Computed values

| compound | case | functional | remark | isotropic ¹⁴N hyperfine coupling a [MHz] | axial ¹⁴N hyperfine coupling b (A∥ = a + 2b) [MHz] |
|---|---|---|---|---|---|
| aluminum nitride | defect pair of a N self-interstitial and Y replacing Al, charge +2, spin 1/2, about C1 symmetry, nucleus: N with 1 N at 1.19 Å, 1 Al at 1.88 Å and 1 Y at 2.35 Å, part of the defect and with the most spin | r2SCAN on HSE06 geometries | in a test radical the isotropic part was over 25% off the all-electron value | 27.1 | 29.7 |